With LDA on r2SCAN+rVV10 geometries, we obtain for a free-standing (100) film of 6 cation layers cut from non-polar orthorhombic (Pbcn) ZrO2 (indexed on a 5.0 × 5.6 × 5.2 Å cell, with 1 HF taken up on each face per 29 Å² cell) (remark: not checked against measurements; the Pbcn crystal isn't quite a minimum; the bare film is only metastable) an energy change from the bare film (per HF taken up, negative if favorable) of -2.974 eV.
With one-shot HSE06 on r2SCAN+rVV10 orbitals and geometries, we obtain for a substrate-free HfO2 film with a thickness of 8 cation layers, cut parallel to the (011) plane of the polar Pca21 crystal (P ∥ c, F⁻(ads) on the P+ face and substitutional F_O on the P− face, 1 of each per 37 Å² cell) (remark: not checked against measurements; the bare film is only metastable) an energy change from the bare film (per pair of charges put on the faces, taking up HF and giving off H2O, negative if favorable) of -3.799 eV and a change in ionisation energy from the bare film (from the bulk band edge, mean of both faces) of 1.34 eV.
Calculations on a substrate-free Hf0.5Zr0.5O2 film with a thickness of 6 cation layers, cut parallel to the (100) plane of the polar Pca21 crystal (Ps along c, interleaved Hf and Zr atomic layers, double-sided H2O adsorption, 3 per side per 26 Å² cell) with PBEsol on r2SCAN+rVV10 geometries (remark: the same calculation in r2SCAN+rVV10 missed its lab check; the bare film is only metastable) yield an energy change from the bare film (per H2O taken up, negative if favorable) of -1.123 eV.